First-principles data

- HfWO5 (#26): PET-OMAD-S (machine-learned potential) lowest ω_opt(Γ) (< 0 if imaginary) 64.02 cm^-1
- La3Pt3Sb4 (#220): PET-MAD-S 1.6 (machine-learned potential) polycrystalline longitudinal elastic wave velocity v_l 3.352 km/s, shear sound speed (polycrystalline) 1.780 km/s, θ_D from the mean sound velocity 202.1 K
- Re3Co5 (#25): MACE-MPA-0 (machine-learned potential) enthalpy of formation 0.10 eV/atom
- natrite (soda ash), under biaxial strain of +1.5% in the (001) plane, other dimensions fixed: PBEsol+D3(BJ) energy relative to the unstrained structure 2.408 meV atom⁻¹, direction-averaged in-plane stress σ_ip (positive for tension) 2.210 GPa
- B2 ruthenium aluminide (#221), uniaxial [001] strain of -4.5%, laterally clamped: PBEsol near-Fermi-level density of states (DOS, window half-width ≈ 0.2 eV) 0.707 states/eV per atom, average electron speed at the Fermi level 6.057 10⁵ m/s, energy relative to the unstrained structure 32.27 meV atom⁻¹, axial stress under uniaxial loading (tensile positive) -18.24 GPa
- NbMnB2 (Amm2), spins ferromagnetic: PW91 magnetic moment 0.46 μ_B/atom
- ordered InSe0.5S0.5, two-dimensional structure, under an in-plane biaxial strain of +1.5%: PW91 calculated band gap 1.30 eV
- SrCaZr2O6 (#121), ε_[001] = +2%, uniaxial: PBEsol ⟨ε_⊥⟩ -0.549 %
- Ta3TiP4 (Pm-3m): PBE+rVV10L near-Fermi-level density of states (DOS, window half-width ≈ 0.2 eV) 0.714 states/eV per atom
- Mg2CdZn3O6 (#8): PBEsol bulk modulus K 127 GPa
- WRe2S3Se3, two-dimensional structure, under an in-plane biaxial strain of +2%: r2SCAN calculated band gap 0.50 eV
- K2TaNbO6 (#123), +1.2% shear deformation between [100] and [001]: r²SCAN+rVV10 energy relative to the unstrained structure 0.577 meV atom⁻¹, shear component of the stress tensor 1.219 GPa
- Ni4AuCuSn2 (#38), ε_[100] = -1%, uniaxial: PBE calculated band gap 0.00 eV
- BaPbW2O8 (#82): HSE06@PBE calculated E_g (direct) 5.303 eV
- L11 PtCu, ε_biax = -1% in the (0001) plane: BLYP near-Fermi-level density of states (DOS, window half-width ≈ 0.2 eV) 0.436 states/eV per atom, average electron speed at the Fermi level 7.423 10⁵ m/s, direction-averaged in-plane stress σ_ip (positive for tension) -2.881 GPa
- Al3GaP2As2 (#42): PBE (remark: without LO-TO splitting) maximum zone-center phonon frequency (no LO-TO splitting) 406 cm^-1
- InGaSeTe (#156): PBE+D3(BJ) enthalpy of formation -0.36 eV/atom
- Pb2TiSnO6 (Pmm2), +1.5% biaxial strain in the (010) plane: PBE orientationally averaged effective hole mass (harmonic average) 0.615 m0, energy relative to the unstrained structure 2.582 meV atom⁻¹, direction-averaged in-plane stress σ_ip (positive for tension) 2.171 GPa
- HfZrNb2O8 (#115), ε_biax = +1% in the (001) plane: PBE strain along the (001) plane normal -0.472 %
- RbPb2I5 (I4/mcm), +2.25% biaxial strain in the (110) plane, other dimensions held: PET-MAD-S 1.6 (machine-learned potential) energy relative to the unstrained structure 3.732 meV atom⁻¹, direction-averaged in-plane stress σ_ip (positive for tension) 0.605 GPa
- cubic perovskite RbZnF3 (Pm-3m): HSEsol calculated E_g (direct) 7.498 eV
- Sr3Cr2Ge4O14 (#1): PBE+U volume 13.8 Å^3/atom
- CdZnSn2O6 (#146), +3.6% shear deformation between [0001] and [11-20]: LDA average electron effective mass 0.14 m0
- HMnO2 (#14), uniaxial [100] strain of +3%, laterally clamped: LDA magnetic moment 0.50 μ_B/atom